Computed values

| Compound | Space group | System | Method | Result |
|---|---|---|---|---|
| UBeB12 | F-43m, no. 216 | - | r2SCAN | atomic volume 7.5 Å³/atom |
| CdGe(PO4)2 | C2/m, no. 12 | - | r2SCAN | atomic volume 11.4 Å³/atom |
| TaOs4 | I4/m, no. 87 | - | r2SCAN | heat of formation -0.04 eV atom⁻¹ |
| TaBe2B2 | I4/mmm | compare: mixture | LDA | volume V calculated within the local density approximation (LDA) 8.29 Å³/atom; LDA formation energy -0.439 eV atom⁻¹ |